Simulation summary

| compound | case | functional | remark | initial-state O 1s binding-energy shift (relative to its element's mean in the defect-free film) [eV] | initial-state O 1s binding-energy shift (relative to the same atom without the defect) [eV] |
|---|---|---|---|---|---|
| amorphous InGaZnO4 | O atom (bonded to 2 In and 1 Ga; 3.13 Å from the defect) at interstitial H (charge -1; as a hydroxyl; nearest metals Ga at 2.4 Å, Ga at 2.6 Å, Zn at 2.9 Å, In at 2.9 Å and Zn at 3.0 Å) | r2SCAN | not checked against measurements; a learned potential made the glass; it may ionize in a larger cell; metals trap two of the electrons, and in HSE06 such forms are almost never as stable as charge +1; includes a lasting rearrangement of the glass; without the cell's charged background, about 0.2 eV higher per unit of positive charge; with the core hole its sign may differ | -0.25 | -0.26 |